First-principles data

At the LDA on r2SCAN+rVV10 geometries level, a free-standing (101)-oriented anatase TiO₂ film (I41/amd, 6 cation layers thick) (2×1 cell, bare, doped with 2 Dy for Ti and 1 O vacancy per 39 Å² cell, dopants in the outermost cation layer) (remark: the same calculation in r2SCAN+rVV10 missed its lab check) shows a segregation energy from the film's middle (negative if favorable) of -0.375 eV per Dy.

According to r2SCAN+rVV10, an isolated slab with 6 metal-atom layers built from bulk P21/c Hf₀.₅Zr₀.₅O₂ in the (1̄11) orientation (Hf and Zr in alternate planes, bare, doped with 2 Dy for Hf and 1 O vacancy per 44 Å² cell, dopants in the outermost cation layer) (remark: this method missed its lab check) has a segregation energy from the film's middle (negative if favorable) of -1.091 eV per Dy.